First-principles data

Compound; Space group; System; Method; Remark; Result
pristine rhodium (111) substrate; -; intact adsorbed acetone, 1.01 nm⁻² coverage; r²SCAN on r²SCAN+rVV10 geometries; -; work function with the adsorbate 4.62 eV
dissociation of adsorbed CCCC into 2 adsorbed C2 on the Si-terminated Mo₃Si(110) surface; -; -; rev-vdW-DF2; this method missed its lab check; activation barrier from the adsorbed reactant 1.04 eV
monoclinic ZrO2; P21/c; Mg on Zr's site, in its lowest form at each charge; DD-r²SCAN; not checked against measurements; "relaxation volume (charge -2, Fermi level at the valence band top) 2.4 Å³; relaxation volume (charge -2, Fermi level at the conduction band bottom) 1.8 Å³; slope of the formation energy with tensile biaxial strain in the (001) plane (charge -2, Fermi level at the valence band top) -51 meV/%; slope of the formation energy with tensile strain under uniaxial stress along [100] (charge -2, Fermi level at the valence band top) -87 meV/%"
gas-phase ion-pair formation e⁻ + pyrimidine → C4H3N2⁺ (SMILES [c]1cncnc1) + H⁻ + e⁻; -; -; CCSD(T)//ωB97X-D3(BJ); not checked against measurements; thermochemical threshold energy at 0 K 12.97 eV
Sc2Ru12P7; P-6; r2SCAN structure; PBEsol; -; "ballistic conductance per area (across the (0001) plane) 0.435 ×10¹⁵ S/m²; ballistic conductance per area (across the (10-10) plane) 0.186 ×10¹⁵ S/m²; ballistic conductance per area (across the (11-20) plane) 0.188 ×10¹⁵ S/m²; ballistic conductance per area (across the (10-11) plane) 0.401 ×10¹⁵ S/m²"
an extra Mo atom in amorphous Ta2O5; -; charge 0, mean over cells' lowest sites; r²SCAN+rVV10 on r²SCAN geometries; "not checked against measurements; a learned potential made the glass"; "solution energy (against bulk Mo) 2.46 eV; solution energy (against a free Mo atom) -3.52 eV"
clean 2×1 Si(001) with all top-layer sites occupied by germanium; -; reaction C (adatom) + Ge (top layer) → C (top layer) + Ge (adatom) (incorporation of an adatom), surface supercell of 2.36 nm²; r²SCAN+rVV10; includes a rearrangement of the surface; "mean length of the C atom's bonds to the host (as an adatom) 1.87 Å; mean length of the C atom's bonds to the host (in the top layer) 2.01 Å"
isolated Mg⁰–La⁰ atom pair; -; collision: head-on, energy: CM frame, electronic state: lowest found; scalar-relativistic CCSD(T); not checked against measurements; distance of closest approach (at 3000 eV) 0.3627 Å
ordered Hf₀.₅Zr₀.₅O₂; No. 7; Cu_Hf defect, polar orthorhombic phase, Hf and Zr in alternate (001) planes, charge +2, spin 3/2, about C1 symmetry, nucleus: Zr with 7 O at 2.02 to 2.27 Å, 4.8 Å from the atom with the most spin; HSE06; a lower, rearranged state exists; "net spin on the atom (in its Voronoi cell) -0.017 electrons; net s spin on the atom (in its PAW sphere) -0.003 electrons; net p spin on the atom (in its PAW sphere) -0.001 electrons; net d spin on the atom (in its PAW sphere) -0.013 electrons"
gas-phase dissociative ionization e⁻ + Si(NMe2)2(NEtMe) → Si(NMe2)(NEtMe)⁺ + NMe2 + 2 e⁻; -; -; ωB97M-V//ωB97X-D3(BJ); not checked against measurements; thermochemical threshold energy at 0 K 9.32 eV
amorphous InGaZnO4; -; "Zn atom (neighbours O at 1.93, 1.97, 2.13 and 2.26 Å; nearest metal Ga at 2.73 Å; 1.88 Å from the defect) at an O vacancy (charge +1; the missing O was bonded to 1 In, 1 Ga and 1 Zn; nearest metals Zn at 1.9 Å, Ga at 2.0 Å, In at 2.6 Å, Ga at 2.6 Å and In at 2.9 Å)"; HSE06 on r²SCAN geometries; "not checked against measurements; a learned potential made the glass; it may ionize in a larger cell; the isotropic part lacks core polarization; this form is never the stable one in HSE06"; "isotropic ⁶⁷Zn hyperfine coupling 82.5 MHz; principal ⁶⁷Zn hyperfine value (smallest in size) 75.3 MHz; principal ⁶⁷Zn hyperfine value (middle in size) 75.8 MHz; principal ⁶⁷Zn hyperfine value (largest in size) 96.4 MHz"
transition state (TS) of HfI₄(g) + cyclo[NHSiH₂NHSiH₂](g) → Hf(NHSiH₂NHSiH₂I)I₃(g); -; "singlet path; second reactant: a molecular model of a silazane ring of two Si; surface modeled: silicon nitride"; ωB97X-D3(BJ); -; "magnitude of the imaginary frequency 110 cm-1; total Hirshfeld charge on the first reactant's atoms -0.02 e"
α-MoSi2; I4/mmm; Ge on Mo's site; PBEsol; not checked against measurements; "lowest principal value of the elastic dipole (positive if it expands the crystal) 7.0 eV; middle principal value of the elastic dipole (positive if it expands the crystal) 12.8 eV; highest principal value of the elastic dipole (positive if it expands the crystal) 12.8 eV"
C-precovered Mo(110) (8.9 C per nm²) with adsorbed MoOBr₂; -; A = 1.12 nm²; rev-vdW-DF2; "this method missed its lab check on clean surfaces; the surface itself rearranges; the layer rearranges into a higher form than its reference, and a lower one may exist; an adsorbed state may be short-lived; the layer has a lower arrangement that the search missed; may include a further rebuilding of the surface"; adsorption energy (negative if bound) -6.20 eV
Ta; Im-3m; dissolved Ni; optB86b-vdW on r²SCAN geometries; the same calculation in r2SCAN missed its lab check; equilibrium activation energy of diffusion as an interstitial, from its most stable site 2.61 eV
V_O in amorphous In-Ga-Zn-O (In:Ga:Zn = 4:1:1 at. ratio); -; sample #4 (174 atoms), Fermi level at the CBM, relative to ½O₂; r2SCAN; "a learned potential made the glass; not checked against measurements"; formation energy at the most stable site (charge 0) 2.78 eV
gas-phase dissociation GeMe2Cl → GeMeCl + CH3; -; -; PBE0-D3(BJ)//ωB97X-D3(BJ); not checked against measurements; bond dissociation energy at 0 K 1.77 eV
ZnS; F-43m; 90° Shockley partial, Burgers vector 1/6⟨112⟩, line along ⟨110⟩, glide plane (111), core structure: glide set, unreconstructed, dipole array with cores 18 Å apart; r2SCAN; the same calculation in HSE06 missed its lab check; "highest filled level above the bulk valence band (over both cores, with a bulk gap of 2.71 eV) 1.62 eV; lowest empty level above the bulk valence band (over both cores, with a bulk gap of 2.71 eV) 2.12 eV"
interstitial H near the a-HfO₂/a-InGaZnO₄ interface; -; 1.7 Å into the amorphous HfO2 from interface 1, bonded to 1 O at charge +1, bonded to 1 O at charge -1, Fermi level at the VBM of amorphous InGaZnO4, against H2 molecules; HSE06; "one site in one model; not checked against measurements"; formation energy (charge +1) -4.05 eV
gas-phase dissociative electron attachment e⁻ + GeCl(NMe2) → Ge(NMe2)⁻ + Cl; -; -; CCSD(T)//ωB97X-D3(BJ); "not checked against measurements; a ground state's spin is unsure"; thermochemical threshold energy at 0 K 3.84 eV
diamond cubic silicon; No. 227; interstitial vanadium, most stable configuration of each charge state; HSE06; the spin is unsure; "relaxation volume (charge +1, Fermi level at the valence band top) 7.3 Å³; relaxation volume (charge +1, Fermi level at the conduction band bottom) 4.5 Å³; slope of the formation energy with tensile biaxial strain in the (001) plane (charge +1, Fermi level at the valence band top) -56 meV/%; slope of the formation energy with tensile strain under uniaxial stress along [110] (charge +1, Fermi level at the valence band top) -26 meV/%"
CH3CCH adsorbed on Al/Sc-terminated Al3Sc(111); -; -; r²SCAN+rVV10//rev-vdW-DF2; the same calculation in rev-vdW-DF2 missed its lab check; "adsorption energy (negative if bound) -2.37 eV; formation energy (against CH4(g) and H2(g)) 2.94 eV"
pristine ruthenium (0001) substrate; -; "surface Ru atom (bonded to H and 9 Ru, and to Si of the adsorbate; 0.1 Å above the adsorbate-free surface's top heavy atom; one of 2 alike) beside reacted SiH3 (split into SiH (on Ru) and 2 × H (on Ru)), 0.99 nm⁻² coverage"; r²SCAN ΔSCF on r²SCAN+rVV10 geometries; "its lab check passed, but had no case like this; other products may be lower"; "core-level Ru 3d5/2 binding energy (from the Fermi level, calibrated to one measured line) 279.63 eV; core-level Ru 3d5/2 binding-energy shift (relative to the substrate's own line) -0.36 eV; initial-state part of the Ru 3d5/2 shift (relative to the substrate's own line) -0.36 eV; final-state (screening) part of the Ru 3d5/2 shift (relative to the substrate's own line) 0.00 eV"
amorphous Al₂O₃ with 7.2 OH/nm²; -; reaction Mo(cht)(CO)3 → Mo(cht)(CO)2* + CO (Mo(cht)(CO)3 = tricarbonyl(cycloheptatriene)molybdenum), cell footprint 1.11 nm², gas pressure set to 10 Pa; transition-state theory on optB88-vdW//r²SCAN+rVV10; "r2SCAN+rVV10 missed its lab check on sticking probabilities; one patch of a glass that a learned potential made; the slab has a lower form"; "log10 of the net rate per site in s⁻¹, ignoring competing reactions (150 °C) -4.8; log10 of the net rate per site in s⁻¹, ignoring competing reactions (250 °C) -4.3; log10 of the net rate per site in s⁻¹, ignoring competing reactions (350 °C) -3.9; log10 of the net rate per site in s⁻¹, ignoring competing reactions (450 °C) -3.7"
beta-silicon nitride; -; Hᵢ defect, most stable configuration of each charge state; HSE06; not checked against measurements; "lowest principal value of the elastic dipole (positive if it expands the crystal) (charge +1, Fermi level at the valence band top) 1.6 eV; middle principal value of the elastic dipole (positive if it expands the crystal) (charge +1, Fermi level at the valence band top) 4.0 eV; highest principal value of the elastic dipole (positive if it expands the crystal) (charge +1, Fermi level at the valence band top) 4.0 eV"
interstitial H near the interface of SiO2 on the polar faces of 4H-SiC; -; 1.6 Å into the amorphous SiO2 from interface 1, the Si face, (0001), of 4H-SiC against SiO2, bonded to 1 O at charge +1, bonded to 1 Si at charge -1; HISS; "one site in one model; the H stays a proton, with its electrons on the stack's own atoms; its depth differs with its charge; the same calculation in HSE06 missed its lab check"; effective correlation energy U (charge 0) -1.59 eV
Si-N bond-breaking reaction between the SiON model cluster Si(OSiH₃)₂(OH)-NHSiH₃ and water in aqueous solution; -; 3 additional explicit water molecules, pure water, associative mechanism; ωB97M-V/C-PCM//B3LYP-D4; "this method missed its lab check; the change with temperature is unreliable; ωB97M-V's Si-N barriers are far below those from measured etch rates"; "log10 of the Eyring rate per bond in s⁻¹ (80 °C, in pure water) -2.4; log10 of the Eyring rate per bond in s⁻¹ (160 °C, in pure water) -1.5"
4H-SiC; P63mc; interstitial C next to interstitial F, 4H polytype, charge -2, spin 1/2, about Cs symmetry, nucleus: F with 4 Si at 1.91 to 2.05 Å, part of the defect, 2.39 Å from the atom with the most spin; PBEsol on HSE06 geometries; in a test radical the isotropic part was over 25% off the all-electron value; "isotropic ¹⁹F hyperfine coupling a -5.20 MHz; axial ¹⁹F hyperfine coupling b (A∥ = a + 2b) 3.49 MHz"
Cl-covered Si(001)-2×1; -; reaction SiH2(g) + Cl* → SiH2Cl* (insertion in a surface bond) at a surface Ge atom next to Ge, 2.36 nm² cell; r²SCAN+rVV10; -; zero-point correction to the activation barrier (from the adsorbed state) 0.00 eV
amorphous oxide with a metal composition of In:Ga:Zn = 1:1:2; -; "In atom (neighbours O at 2.08, 2.09, 2.11, 2.24 and 2.28 Å; nearest metal Zn at 3.07 Å; 4.08 Å from the defect) at interstitial H (charge 0; as H on metal; nearest metals Zn at 1.6 Å, Zn at 2.1 Å, Zn at 2.8 Å, Zn at 3.2 Å and In at 3.3 Å)"; HSE06 on r²SCAN geometries; "a learned potential made the glass; the structure isn't a minimum in HSE06; this method's Ga and In couplings were 30 to 70% too small in two measured radicals; the isotropic part lacks core polarization; this form is never the stable one in HSE06"; "isotropic ¹¹⁵In hyperfine coupling -25.8 MHz; principal ¹¹⁵In hyperfine value (smallest in size) -23.3 MHz; principal ¹¹⁵In hyperfine value (middle in size) -27.0 MHz; principal ¹¹⁵In hyperfine value (largest in size) -27.3 MHz"
beta-Ga2O3; C2/m; Si on Ga's site next to a vacancy of Ga, charge -1, spin 1/2, on the Ga site with 4 O at a mean 1.84 Å and the Ga site with 4 O at a mean 1.84 Å, about Cs symmetry, nucleus: O with 3 Ga at 1.84 to 1.95 Å, 2.47 Å from the atom with the most spin; r²SCAN on HSE06 geometries; "this charge is never the stable one; in a test radical the isotropic part was over 25% off the all-electron value"; "isotropic ¹⁷O hyperfine coupling a -9.19 MHz; axial ¹⁷O hyperfine coupling b (A∥ = a + 2b) -9.49 MHz"
InP; F-43m; 90° Shockley partial, Burgers vector 1/6⟨112⟩, line along ⟨110⟩, glide plane (111), core structure: glide set, with the single-period reconstruction, dipole array with cores 20 Å apart; r2SCAN; not checked against measurements; "core energy (core radius b, mean of the In and P cores) 0.216 eV/Å; line energy (core, elastic and stacking fault parts, mean of the In and P cores) 0.513 eV/Å; prelogarithmic elastic factor 0.140 eV/Å; excess volume per unit length (mean of the In and P cores) -0.7 Å³/Å"